Relaxed structures from a DFT study of one N2 molecule in amorphous SiOₓ with x = 1.5 (modelled as Si44O66)

They can include metastable forms, forms that only their symmetry keeps from distorting, and reference structures, such as a clean host or a free molecule. Many lattices were held, and may come from another functional. Learned potentials proposed many of the starting structures, and made any amorphous part.

A cell of the film with one added N2 (2 N, 66 O and 44 Si atoms), relaxed in r2SCAN+rVV10:
112
Lattice="11.9118 0.0779 0.0449 0.0777 11.8658 0.1888 0.0449 0.1892 12.0088" pbc="T T T"
O 3.5 1.7 0.137
Si 9.981 3.264 0.238
O 10.402 9.299 0.202
O 1.757 11.57 0.242
O 6.236 8.849 0.275
O 6.109 1.236 0.394
O 8.866 4.402 0.636
O 2.954 5.107 0.603
O 1.767 7.427 0.809
O 5.05 3.599 0.907
Si 7.298 9.898 1.018
Si 8.608 5.939 1.092
O 9.981 6.84 1.173
Si 10.618 8.326 1.519
Si 1.944 10.644 1.579
Si 3.918 4.442 1.707
Si 6.462 11.928 1.686
Si 1.045 8.467 1.826
O 3.571 10.435 1.762
O 0.686 2.75 1.939
Si 10.983 2.636 2.188
O 7.864 6.006 2.537
O 7.482 0.626 2.595
O 4.673 5.541 2.612
O 3.054 3.564 2.749
O 9.786 8.972 2.779
Si 4.573 11.228 2.793
O 10.745 1.197 2.922
O 1.439 11.507 2.876
Si 8.161 9.16 3.098
O 3.746 0.681 3.192
Si 1.69 2.855 3.231
O 10.501 3.833 3.208
O 1.576 8.166 3.352
Si 2.18 0.642 3.723
Si 7.561 7.029 3.781
O 4.85 10.219 4.057
Si 4.745 5.937 4.181
O 6.027 6.918 4.295
O 7.937 10.314 4.252
Si 8.068 11.947 4.251
Si 10.186 0.742 4.404
O 0.933 3.747 4.386
Si 11.26 4.198 4.617
O 3.358 6.64 4.62
Si 2.453 7.984 4.715
O 11.088 5.787 4.829
O 8.539 6.606 5.011
O 7.063 0.796 5.218
O 4.976 4.683 5.16
O 11.201 11.434 5.25
Si 3.93 9.712 5.322
Si 10.007 6.672 5.646
O 8.449 3.03 5.733
O 10.618 8.179 5.678
Si 10.055 2.63 5.814
O 3.835 2.462 5.939
O 1.381 7.872 5.946
Si 2.415 11.455 5.988
Si 7.07 2.213 6.063
Si 5.122 3.447 6.177
O 5.004 9.15 6.43
Si 0.195 10.855 6.484
Si 11.919 8.603 6.592
Si 3.087 1.422 6.951
O 9.935 6.109 7.169
O 10.458 2.22 7.342
O 7.027 1.891 7.656
O 1.863 2.245 7.658
O 5.126 3.918 7.75
O 11.544 11.648 7.895
Si 5.383 9.091 7.999
O 4.188 1.036 8.1
O 11.64 7.918 8.058
O 8.889 0.225 8.158
Si 10.398 0.867 8.236
O 6.978 9.282 8.297
Si 10.369 6.979 8.473
O 4.869 7.696 8.642
O 4.553 10.285 8.708
Si 7.568 0.941 8.821
O 9.114 7.878 8.894
Si 1.803 2.932 9.125
O 0.545 3.929 9.211
N 1.618 9.74 9.243
Si 4.705 3.982 9.309
Si 4.798 11.757 9.301
O 3.098 3.859 9.397
Si 8.005 8.865 9.52
O 6.4 11.903 9.525
O 10.76 5.991 9.671
O 10.694 1.331 9.761
O 5.173 5.404 9.89
O 8.114 1.762 10.108
Si 4.89 6.977 10.113
O 1.766 1.726 10.209
O 8.829 10.136 10.172
Si 11.904 5.078 10.339
N 1.407 9.486 10.305
O 5.304 2.868 10.358
O 3.911 11.856 10.643
O 3.447 7.198 10.817
Si 9.53 1.571 10.899
O 1.15 5.956 10.864
Si 2.691 0.868 11.213
Si 6.738 7.859 11.221
O 11.257 4.24 11.539
Si 9.212 10.453 11.736
Si 2.345 6.514 11.782
Si 5.043 2.504 11.934
O 9.603 12.031 11.933
O 7.661 6.759 11.991

A cell of the film with one added N2 (2 N, 66 O and 44 Si atoms), relaxed in r2SCAN+rVV10:
112
Lattice="11.9118 0.0779 0.0449 0.0777 11.8658 0.1888 0.0449 0.1892 12.0088" pbc="T T T"
O 3.474 1.67 0.126
Si 9.947 3.258 0.227
O 10.394 9.252 0.191
O 1.75 11.521 0.212
O 6.246 8.844 0.263
O 6.09 1.221 0.392
O 8.829 4.378 0.67
O 3.005 5.191 0.652
O 1.719 7.474 0.731
O 5.027 3.577 0.908
Si 7.303 9.89 1.019
Si 8.59 5.92 1.116
O 9.97 6.812 1.191
Si 10.607 8.3 1.524
Si 1.928 10.634 1.574
Si 3.94 4.454 1.728
Si 6.456 11.917 1.682
Si 1.028 8.462 1.818
O 3.552 10.413 1.77
O 0.684 2.775 1.926
Si 10.979 2.659 2.171
O 7.459 0.627 2.601
O 4.738 5.509 2.647
O 7.858 6.007 2.566
O 3.046 3.588 2.755
O 9.779 8.965 2.777
Si 4.566 11.218 2.779
O 10.741 1.22 2.907
O 1.427 11.523 2.854
Si 8.157 9.161 3.106
O 3.743 0.68 3.165
Si 1.685 2.867 3.222
O 10.5 3.853 3.196
O 1.6 8.125 3.321
Si 2.179 0.651 3.699
Si 7.572 7.034 3.81
O 4.865 10.225 4.05
Si 4.772 5.93 4.209
O 6.043 6.922 4.339
O 7.945 10.322 4.255
Si 8.065 11.956 4.252
Si 10.179 0.772 4.388
O 0.924 3.74 4.387
Si 11.255 4.214 4.608
O 3.373 6.629 4.616
Si 2.47 7.976 4.691
O 11.107 5.809 4.804
O 8.564 6.622 5.035
O 7.071 0.801 5.232
O 4.991 4.688 5.202
O 11.206 11.476 5.239
Si 3.941 9.706 5.306
Si 10.047 6.701 5.638
O 8.437 3.049 5.748
O 10.649 8.21 5.65
Si 10.043 2.651 5.809
O 3.833 2.459 5.929
O 1.399 7.893 5.924
Si 2.426 11.458 5.962
Si 7.071 2.213 6.087
Si 5.118 3.438 6.199
O 5.011 9.139 6.416
Si 0.208 10.89 6.462
Si 11.945 8.651 6.562
Si 3.084 1.417 6.936
O 10.034 6.156 7.168
O 10.449 2.221 7.331
O 1.859 2.235 7.647
O 7.047 1.888 7.681
O 5.088 3.892 7.774
O 11.567 11.662 7.889
Si 5.38 9.067 7.987
O 8.897 0.202 8.134
O 4.182 1.01 8.079
O 11.679 8.021 8.052
Si 10.397 0.865 8.224
O 6.973 9.269 8.299
Si 10.436 7.05 8.467
O 4.888 7.66 8.619
N 7.814 4.909 8.687
O 4.52 10.246 8.692
Si 7.566 0.886 8.816
O 9.145 7.905 8.879
Si 1.777 2.905 9.12
O 0.516 3.901 9.202
Si 4.669 3.964 9.329
Si 4.78 11.721 9.276
O 3.066 3.832 9.42
N 8.406 4.483 9.526
Si 8.011 8.858 9.516
O 6.385 11.848 9.479
O 10.85 6.076 9.663
O 10.674 1.334 9.75
O 5.125 5.386 9.917
O 8.089 1.651 10.142
Si 4.883 6.97 10.104
O 1.742 1.689 10.193
O 8.811 10.139 10.181
Si 11.912 5.071 10.329
O 5.287 2.852 10.365
O 3.909 11.838 10.624
O 3.438 7.227 10.792
Si 9.524 1.537 10.909
O 1.201 5.867 10.884
Si 2.677 0.835 11.192
Si 6.742 7.843 11.218
O 11.187 4.259 11.499
Si 9.222 10.436 11.743
Si 2.358 6.531 11.772
Si 5.017 2.481 11.937
O 7.648 6.742 12.008
O 9.654 12.001 11.95

A cell of the film with one added N2 (2 N, 66 O and 44 Si atoms), relaxed in r2SCAN+rVV10:
112
Lattice="11.9118 0.0779 0.0449 0.0777 11.8658 0.1888 0.0449 0.1892 12.0088" pbc="T T T"
O 3.494 1.666 0.136
Si 9.995 3.273 0.234
O 10.394 9.318 0.197
O 1.743 11.55 0.22
O 6.227 8.824 0.278
O 6.109 1.284 0.453
O 8.892 4.433 0.594
O 2.894 5.199 0.67
O 1.719 7.534 0.682
O 4.977 3.652 0.829
Si 7.276 9.883 1.021
Si 8.63 5.965 1.055
O 10.003 6.858 1.159
Si 10.617 8.349 1.515
Si 1.932 10.661 1.579
Si 3.887 4.473 1.705
Si 6.452 11.912 1.681
Si 1.037 8.494 1.802
O 3.558 10.448 1.766
O 0.684 2.755 1.953
Si 10.979 2.662 2.204
O 7.865 6.043 2.488
O 7.525 0.51 2.579
O 4.684 5.53 2.626
O 3.052 3.564 2.742
O 9.777 8.984 2.773
Si 4.567 11.233 2.795
O 10.728 1.221 2.933
N 7.559 3.236 2.886
O 1.43 11.533 2.87
Si 8.155 9.159 3.111
O 3.746 0.683 3.204
Si 1.694 2.858 3.24
N 6.483 3.22 3.166
O 10.528 3.865 3.228
O 1.606 8.126 3.299
Si 2.179 0.648 3.73
Si 7.572 7.025 3.766
O 4.855 10.217 4.05
Si 4.751 5.932 4.194
O 6.045 6.899 4.296
O 7.947 10.276 4.303
Si 8.085 11.908 4.266
Si 10.189 0.745 4.414
O 0.953 3.744 4.409
Si 11.282 4.197 4.646
O 3.367 6.643 4.619
Si 2.454 7.982 4.685
O 11.123 5.783 4.886
O 8.562 6.566 4.973
O 7.078 0.801 5.203
O 4.963 4.704 5.207
Si 3.931 9.706 5.31
O 11.22 11.448 5.261
Si 10.007 6.669 5.654
O 10.604 8.182 5.676
Si 10.073 2.621 5.839
O 8.469 3.022 5.8
O 3.863 2.439 5.93
O 1.369 7.88 5.903
Si 2.421 11.445 5.99
Si 7.081 2.201 6.081
Si 5.134 3.44 6.183
O 5.004 9.137 6.415
Si 0.203 10.849 6.495
Si 11.916 8.601 6.578
Si 3.108 1.409 6.945
O 9.9 6.135 7.184
O 10.506 2.195 7.355
O 1.89 2.245 7.645
O 7.005 1.849 7.664
O 5.13 3.893 7.76
O 11.558 11.618 7.922
O 11.66 7.91 8.047
Si 5.393 9.073 7.982
O 4.2 1.01 8.096
O 8.899 0.222 8.154
Si 10.414 0.847 8.254
O 6.989 9.283 8.273
Si 10.377 6.994 8.48
O 4.902 7.665 8.615
O 4.553 10.255 8.703
Si 7.569 0.914 8.829
O 9.148 7.919 8.923
Si 1.814 2.924 9.114
O 0.55 3.918 9.187
Si 4.711 3.962 9.315
Si 4.801 11.727 9.299
O 3.103 3.855 9.408
Si 8.005 8.889 9.514
O 6.404 11.871 9.537
O 10.764 5.984 9.662
O 10.691 1.31 9.781
O 5.191 5.381 9.893
O 8.111 1.748 10.11
Si 4.904 6.958 10.092
O 1.773 1.713 10.191
O 8.803 10.169 10.182
Si 11.913 5.066 10.318
O 5.301 2.834 10.352
O 3.912 11.83 10.637
O 1.163 5.943 10.832
O 3.458 7.185 10.784
Si 9.523 1.57 10.912
Si 2.687 0.844 11.197
Si 6.739 7.863 11.199
O 11.283 4.22 11.522
Si 2.329 6.554 11.75
Si 9.194 10.466 11.749
Si 5.021 2.503 11.931
O 7.695 6.774 11.941
O 9.579 12.042 11.963

A cell of the film with one added N2 (2 N, 66 O and 44 Si atoms), relaxed in r2SCAN+rVV10:
112
Lattice="11.9118 0.0779 0.0449 0.0777 11.8658 0.1888 0.0449 0.1892 12.0088" pbc="T T T"
O 3.456 1.631 0.141
O 10.338 9.261 0.207
O 1.728 11.48 0.24
Si 9.9 3.248 0.256
O 6.184 8.83 0.273
O 6.073 1.232 0.425
O 2.911 5.169 0.645
O 8.77 4.369 0.66
O 1.651 7.469 0.694
O 4.96 3.58 0.905
Si 7.242 9.879 1.024
Si 8.53 5.912 1.104
O 9.908 6.806 1.185
Si 10.548 8.291 1.528
Si 1.891 10.601 1.606
Si 3.857 4.441 1.722
Si 6.415 11.909 1.701
Si 0.974 8.44 1.805
O 3.514 10.386 1.812
O 0.615 2.734 1.943
Si 10.912 2.626 2.201
O 7.783 5.992 2.546
O 7.433 0.598 2.616
O 4.638 5.502 2.649
O 2.977 3.558 2.745
O 9.72 8.941 2.787
Si 4.524 11.216 2.804
O 10.678 1.187 2.936
O 1.379 11.49 2.882
Si 8.097 9.142 3.109
O 3.687 0.668 3.189
Si 1.622 2.839 3.232
O 10.437 3.824 3.222
O 1.563 8.082 3.295
Si 2.124 0.626 3.727
Si 7.498 7.014 3.793
O 4.839 10.231 4.077
Si 4.695 5.91 4.213
O 5.973 6.894 4.331
O 7.893 10.292 4.27
Si 8.018 11.925 4.273
Si 10.129 0.743 4.423
O 0.87 3.727 4.391
Si 11.202 4.196 4.628
O 3.308 6.622 4.639
Si 2.417 7.98 4.677
O 11.039 5.791 4.818
O 8.491 6.595 5.01
O 7.013 0.778 5.238
O 4.912 4.662 5.202
Si 3.902 9.693 5.314
O 11.162 11.45 5.271
Si 9.96 6.675 5.641
O 10.561 8.186 5.671
Si 9.999 2.631 5.833
O 8.392 3.022 5.756
O 1.324 7.939 5.891
O 3.789 2.426 5.958
Si 2.377 11.426 5.99
Si 7.02 2.193 6.085
Si 5.068 3.417 6.207
O 4.967 9.11 6.418
Si 0.152 10.861 6.502
Si 11.861 8.621 6.58
Si 3.048 1.38 6.967
N 1.421 5.27 6.966
O 9.892 6.118 7.164
N 2.443 5.57 7.284
O 10.412 2.216 7.357
O 6.984 1.862 7.676
O 1.825 2.2 7.678
O 5.06 3.866 7.784
O 11.527 11.656 7.921
O 11.618 7.917 8.044
Si 5.356 9.041 7.984
O 4.144 0.98 8.116
O 8.861 0.205 8.161
Si 10.362 0.863 8.253
O 6.953 9.239 8.283
Si 10.353 6.97 8.469
O 4.86 7.637 8.615
O 4.514 10.224 8.701
Si 7.529 0.899 8.828
O 9.107 7.864 8.932
Si 1.755 2.838 9.167
O 0.479 3.806 9.283
Si 4.646 3.932 9.343
Si 4.766 11.693 9.303
O 3.044 3.765 9.468
Si 7.968 8.839 9.524
O 6.369 11.842 9.513
O 10.76 5.951 9.633
O 10.642 1.324 9.78
O 5.098 5.362 9.914
O 8.059 1.713 10.125
Si 4.84 6.945 10.098
O 1.727 1.603 10.209
O 8.768 10.123 10.183
Si 11.858 5.02 10.349
O 5.273 2.828 10.38
O 3.906 11.78 10.662
O 1.135 5.873 10.841
O 3.388 7.191 10.775
Si 9.475 1.545 10.917
Si 2.669 0.777 11.22
Si 6.681 7.837 11.218
O 11.163 4.257 11.57
Si 2.292 6.514 11.749
Si 9.159 10.431 11.746
Si 4.987 2.471 11.951
O 7.595 6.733 11.993
O 9.565 12.004 11.951

A cell of the film with one added N2 (2 N, 66 O and 44 Si atoms), relaxed in r2SCAN+rVV10:
112
Lattice="11.9118 0.0779 0.0449 0.0777 11.8658 0.1888 0.0449 0.1892 12.0088" pbc="T T T"
O 3.531 1.665 0.106
Si 9.993 3.248 0.204
O 6.295 8.838 0.238
O 1.804 11.518 0.193
O 6.147 1.215 0.37
O 8.876 4.368 0.646
O 3.057 5.176 0.625
O 1.789 7.468 0.719
O 5.085 3.571 0.889
Si 7.355 9.882 0.992
Si 8.64 5.911 1.093
O 10.022 6.801 1.165
Si 10.66 8.288 1.498
Si 1.982 10.628 1.554
Si 3.993 4.446 1.706
O 3.606 10.407 1.75
Si 6.511 11.909 1.658
Si 1.082 8.455 1.798
O 0.736 2.767 1.901
Si 11.031 2.649 2.146
O 7.911 5.998 2.545
O 7.519 0.618 2.572
O 4.786 5.505 2.625
O 3.099 3.579 2.732
O 9.832 8.953 2.751
Si 4.62 11.214 2.759
O 1.48 11.516 2.835
O 10.795 1.21 2.884
O 3.796 0.675 3.143
Si 8.21 9.152 3.079
Si 1.736 2.86 3.198
O 10.549 3.841 3.171
O 1.645 8.122 3.305
Si 2.232 0.645 3.678
Si 7.624 7.027 3.787
O 4.917 10.221 4.03
Si 4.821 5.925 4.187
O 8 10.314 4.228
Si 8.12 11.948 4.225
O 6.095 6.914 4.316
Si 10.233 0.764 4.365
O 0.975 3.736 4.361
Si 11.306 4.208 4.58
O 3.424 6.626 4.595
Si 2.52 7.972 4.673
O 11.157 5.804 4.77
O 8.616 6.621 5.013
O 7.123 0.795 5.201
O 5.04 4.682 5.18
O 11.258 11.469 5.218
Si 3.991 9.703 5.285
Si 10.101 6.697 5.611
O 10.703 8.206 5.627
O 8.489 3.04 5.724
Si 10.096 2.645 5.785
O 3.889 2.449 5.906
O 1.452 7.887 5.909
Si 2.478 11.455 5.942
Si 7.122 2.204 6.06
Si 5.171 3.431 6.176
O 5.06 9.133 6.394
Si 0.261 10.884 6.442
Si 0.085 8.567 6.498
Si 3.138 1.412 6.917
O 10.092 6.147 7.139
O 10.502 2.215 7.308
O 1.919 2.237 7.629
O 7.094 1.87 7.652
O 5.14 3.881 7.751
O 11.622 11.659 7.869
O 11.724 8.018 8.034
Si 5.429 9.059 7.965
O 8.952 0.193 8.11
O 4.235 1.002 8.061
Si 10.451 0.86 8.202
O 7.022 9.26 8.276
Si 10.485 7.04 8.441
N 7.899 4.837 8.602
O 4.938 7.651 8.595
O 4.569 10.237 8.673
Si 7.619 0.874 8.79
O 9.187 7.886 8.849
Si 1.836 2.905 9.104
O 0.575 3.899 9.186
Si 4.727 3.958 9.308
Si 4.833 11.712 9.256
O 3.124 3.833 9.406
N 8.479 4.439 9.463
Si 8.061 8.845 9.491
O 6.439 11.835 9.456
O 10.899 6.067 9.639
O 10.725 1.33 9.728
O 5.193 5.379 9.89
O 8.139 1.642 10.115
Si 4.935 6.961 10.08
O 1.801 1.686 10.173
O 8.867 10.124 10.153
O 5.344 2.845 10.344
Si 11.96 5.066 10.311
O 3.964 11.831 10.606
O 3.487 7.208 10.764
Si 9.572 1.528 10.885
O 1.24 5.868 10.876
Si 2.733 0.829 11.173
Si 6.792 7.835 11.195
O 11.232 4.248 11.475
Si 9.274 10.424 11.715
Si 2.411 6.521 11.753
Si 5.074 2.476 11.916
O 9.704 11.989 11.922
O 7.697 6.734 11.987
O 10.492 9.431 12.175

A cell of the film with one added N2 (2 N, 66 O and 44 Si atoms), relaxed in r2SCAN+rVV10:
112
Lattice="12.0841 -0.2065 0.1246 -0.2069 12.0452 -0.0414 0.1246 -0.0413 11.9298" pbc="T T T"
Si 6.681 8.297 0.132
O 4.591 4.866 0.289
Si 9.572 11.218 0.486
N 7.727 2.496 0.649
Si 4.106 3.366 0.637
Si 3.235 8.502 0.72
O 10.588 3.921 0.879
Si 8.801 8.276 1.046
O 2.562 3.403 1.112
Si 0.722 7.163 1.194
O 9.395 9.784 1.207
O 1.139 5.609 1.288
O 9.729 0.35 1.6
O 1.956 8.109 1.647
Si 5.233 8.766 1.805
O 5.051 2.906 1.874
Si 1.666 4.316 2.109
O 11.528 7.234 2.247
Si 10.846 3.335 2.406
O 5.621 10.237 2.4
O 0.386 3.4 2.52
O 8.925 7.606 2.519
O 5.569 7.539 2.828
Si 10.004 1.218 2.931
Si 10.275 7.109 3.283
O 3.605 11.723 3.301
Si 5.602 3.331 3.369
O 5.887 4.965 3.481
Si 5.107 11.167 3.597
O 8.624 1.528 3.716
O 10.93 0.315 3.911
O 6.307 0.358 3.865
Si 5.254 6.409 3.923
Si 10.213 4.945 4.068
Si 2.633 4.963 4.107
O 3.639 6.277 4.058
O 1.105 11.738 4.133
Si 7.096 1.754 4.213
Si 2.79 0.243 4.474
O 2.781 1.853 4.468
O 10.638 8.071 4.53
Si 3.769 3.104 4.834
O 5.015 10.241 4.937
O 11.549 5.112 5.001
Si 11.748 11.774 4.959
O 9.01 4.551 5.13
O 5.871 6.927 5.311
Si 0.88 5 5.575
O 11.252 10.38 5.583
Si 10.749 8.881 5.918
O 3.131 11.803 5.897
O 0.068 0.983 6.085
O 0.803 3.517 6.233
Si 4.347 10.799 6.327
O 10.332 2.66 6.42
O 4.064 3.169 6.448
Si 7.179 2.23 6.545
Si 9.029 3.649 6.504
O 1.119 6.085 6.734
O 7.91 10.488 6.787
Si 11.82 2.207 6.863
Si 6.198 7.198 6.858
O 11.824 8.15 6.928
O 7.649 7.896 6.977
O 2.388 8.34 7.124
Si 8.739 9.099 7.108
O 5.512 11.662 7.066
O 7.906 0.99 7.385
Si 1.013 7.537 7.402
O 6.298 5.761 7.571
O 5.033 8.061 7.596
Si 7.04 11.593 7.597
Si 5.126 2.864 7.657
Si 3.737 9.053 7.674
O 9.232 4.555 7.845
O 11.973 2.061 8.456
O 4.464 1.8 8.711
Si 5.81 4.777 8.765
O 0.917 7.238 8.989
O 10.912 10.452 9.116
Si 9.617 9.399 9.248
O 3.481 9.559 9.194
O 6.998 11.319 9.185
Si 8.731 4.771 9.374
O 7.178 4.336 9.566
Si 0.458 1.68 9.729
O 4.786 5.594 9.738
O 8.846 6.36 9.666
O 2.069 1.929 9.862
Si 3.625 1.499 10.067
O 1.208 10.64 10.091
Si 0.024 6.739 10.24
Si 11.876 11.235 10.182
Si 9.988 7.352 10.293
Si 2.805 10.488 10.335
Si 7.834 10.45 10.261
O 3.695 -0.088 10.375
O 9.657 3.916 10.394
O 12.069 4.917 10.652
O 6.778 9.354 10.838
O 11.757 2.328 11.002
Si 11.051 3.769 11.219
O 4.303 2.33 11.293
Si 4.874 6.117 11.27
O 8.43 11.43 11.42
O 6.34 6.785 11.491
N 7.44 2.054 11.627
O 3.72 7.201 11.631
O 0.627 7.466 11.561
O 11.114 11.158 11.629
O 3.049 9.78 11.76
O 9.815 7.363 11.931

A cell of the film with one added N2 (2 N, 66 O and 44 Si atoms), relaxed in r2SCAN+rVV10:
112
Lattice="12.0841 -0.2065 0.1246 -0.2069 12.0452 -0.0414 0.1246 -0.0413 11.9298" pbc="T T T"
Si 6.677 8.331 0.123
O 4.652 4.878 0.252
Si 9.592 11.224 0.494
Si 4.145 3.384 0.595
Si 3.235 8.505 0.71
O 10.566 3.888 0.908
N 1.948 0.556 0.97
Si 8.794 8.278 1.046
O 2.606 3.469 1.086
Si 0.708 7.188 1.19
O 9.395 9.784 1.2
O 1.117 5.633 1.286
N 0.963 0.627 1.481
O 9.806 0.339 1.626
O 1.949 8.128 1.634
O 5.096 2.9 1.819
Si 5.227 8.758 1.805
Si 1.687 4.351 2.09
O 11.522 7.27 2.251
Si 10.877 3.325 2.434
O 5.609 10.218 2.426
O 0.424 3.411 2.505
O 8.914 7.609 2.521
O 5.565 7.515 2.808
Si 10.037 1.206 2.964
Si 5.604 3.315 3.333
Si 10.268 7.122 3.285
O 3.586 11.688 3.338
O 5.885 4.948 3.468
Si 5.1 11.153 3.621
O 8.616 1.526 3.671
O 6.294 0.352 3.869
Si 5.267 6.395 3.918
O 10.911 0.31 3.998
Si 2.64 4.965 4.098
Si 10.238 4.955 4.08
O 3.655 6.272 4.088
Si 7.095 1.747 4.192
O 1.097 11.709 4.209
Si 2.784 0.226 4.515
O 2.769 1.836 4.463
O 10.613 8.089 4.534
Si 3.766 3.09 4.797
O 11.568 5.136 5.018
O 5.025 10.239 4.969
Si 11.739 11.757 5.03
O 9.03 4.57 5.142
O 5.911 6.918 5.292
Si 0.899 4.992 5.578
O 11.242 10.365 5.652
Si 10.731 8.859 5.945
O 3.15 11.816 5.936
O 0.072 0.968 6.154
O 0.805 3.508 6.231
O 10.336 2.658 6.41
O 4.078 3.181 6.405
Si 4.358 10.798 6.359
Si 7.181 2.236 6.52
Si 9.034 3.65 6.504
O 1.17 6.071 6.736
Si 6.194 7.183 6.85
O 7.915 10.487 6.806
Si 11.817 2.213 6.883
O 11.8 8.093 6.934
O 7.628 7.902 7.007
O 2.355 8.362 7.139
Si 8.728 9.092 7.138
O 5.52 11.653 7.105
O 7.917 0.997 7.351
Si 1.008 7.515 7.411
Si 5.121 2.868 7.628
O 6.308 5.742 7.554
O 5 8.02 7.57
Si 7.056 11.607 7.606
Si 3.727 9.038 7.678
O 9.233 4.524 7.866
O 11.954 2.105 8.482
O 4.438 1.808 8.672
Si 5.804 4.77 8.75
O 0.904 7.2 8.994
O 10.928 10.418 9.104
O 3.495 9.529 9.206
O 7.042 11.379 9.201
Si 9.607 9.399 9.274
Si 8.718 4.742 9.392
O 7.161 4.315 9.566
Si 0.447 1.68 9.735
O 4.782 5.609 9.708
O 8.837 6.332 9.677
O 2.061 1.912 9.862
Si 3.625 1.497 10.041
O 1.227 10.653 10.079
Si 0.003 6.726 10.249
Si 11.881 11.223 10.164
O 3.728 -0.094 10.322
Si 9.968 7.336 10.302
Si 2.824 10.49 10.324
Si 7.851 10.501 10.289
O 9.632 3.884 10.422
O 12.037 4.908 10.686
O 6.775 9.423 10.863
O 11.758 2.314 11.028
Si 11.028 3.747 11.245
Si 4.884 6.138 11.238
O 4.31 2.345 11.251
O 6.338 6.838 11.434
O 8.446 11.484 11.447
O 3.714 7.199 11.625
O 0.607 7.48 11.556
O 11.115 11.128 11.606
O 3.061 9.792 11.757
O 9.798 7.343 11.941

A cell of the film with one added N2 (2 N, 66 O and 44 Si atoms), relaxed in r2SCAN+rVV10:
112
Lattice="12.0841 -0.2065 0.1246 -0.2069 12.0452 -0.0414 0.1246 -0.0413 11.9298" pbc="T T T"
Si 6.674 8.316 0.129
O 4.641 4.869 0.288
Si 9.571 11.257 0.463
Si 4.117 3.376 0.625
Si 3.232 8.486 0.721
O 10.646 3.908 0.879
N 7.701 3.871 1.024
Si 8.792 8.3 1.046
O 2.568 3.448 1.085
N 7.817 4.967 1.174
Si 0.71 7.176 1.204
O 9.359 9.822 1.172
O 1.11 5.62 1.316
O 9.753 0.385 1.582
O 1.952 8.111 1.653
Si 5.226 8.743 1.812
O 5.03 2.894 1.876
Si 1.678 4.332 2.113
O 11.519 7.268 2.253
Si 10.881 3.34 2.415
O 5.602 10.216 2.408
O 0.417 3.396 2.546
O 8.927 7.674 2.538
O 5.566 7.51 2.829
Si 10.01 1.234 2.926
Si 10.266 7.138 3.288
O 3.603 11.731 3.313
Si 5.571 3.307 3.378
O 5.857 4.94 3.511
Si 5.101 11.157 3.602
O 8.611 1.561 3.669
O 6.321 0.333 3.866
O 10.909 0.319 3.921
Si 5.25 6.397 3.943
Si 2.633 4.967 4.12
Si 10.216 4.962 4.062
O 3.637 6.282 4.099
O 1.092 11.727 4.13
Si 7.088 1.744 4.198
Si 2.775 0.233 4.483
O 2.754 1.844 4.491
O 10.642 8.073 4.551
Si 3.747 3.092 4.847
O 5.001 10.23 4.94
O 11.547 5.136 5
Si 11.737 11.776 4.959
O 9.014 4.56 5.126
O 5.889 6.92 5.319
Si 0.873 5.013 5.578
O 11.235 10.391 5.596
Si 10.746 8.888 5.936
O 3.114 11.784 5.904
O 0.076 0.991 6.076
O 0.793 3.531 6.237
Si 4.342 10.792 6.331
O 10.329 2.659 6.406
Si 7.183 2.226 6.528
O 4.059 3.161 6.457
Si 9.029 3.652 6.497
O 1.116 6.096 6.738
O 7.899 10.476 6.786
Si 11.817 2.212 6.856
Si 6.205 7.186 6.87
O 11.829 8.165 6.943
O 7.654 7.886 6.998
O 2.391 8.342 7.135
Si 8.736 9.096 7.124
O 5.509 11.665 7.054
O 7.912 0.984 7.361
Si 1.014 7.546 7.411
O 6.308 5.748 7.581
O 5.035 8.047 7.603
Si 7.036 11.593 7.584
Si 5.135 2.851 7.653
Si 3.745 9.046 7.683
O 9.231 4.54 7.851
O 11.964 2.058 8.45
O 4.487 1.779 8.709
Si 5.818 4.758 8.77
O 0.916 7.246 8.997
O 10.916 10.435 9.119
O 3.497 9.555 9.203
O 6.993 11.332 9.174
Si 9.606 9.4 9.265
Si 8.739 4.75 9.386
O 7.184 4.316 9.579
Si 0.47 1.67 9.711
O 4.778 5.57 9.732
O 8.853 6.337 9.69
O 2.082 1.919 9.829
Si 3.635 1.492 10.06
O 1.217 10.631 10.09
Si 0.023 6.74 10.246
Si 11.885 11.227 10.175
Si 9.982 7.348 10.309
Si 2.814 10.483 10.342
Si 7.833 10.489 10.268
O 3.7 -0.091 10.388
O 9.672 3.895 10.403
O 12.08 4.916 10.642
O 6.771 9.417 10.878
O 11.788 2.32 10.993
Si 11.077 3.756 11.213
O 4.305 2.34 11.28
Si 4.872 6.119 11.255
O 6.324 6.829 11.432
O 8.444 11.505 11.388
O 3.701 7.179 11.632
O 0.622 7.467 11.569
O 11.122 11.167 11.62
O 3.056 9.769 11.765
O 9.817 7.377 11.947
